First-principles data

compound	space group	functional	elastic shear modulus [GPa]	E-modulus [GPa]
Li$_{2}$MgSe$_{2}$	#164	r²SCAN+rVV10	30	76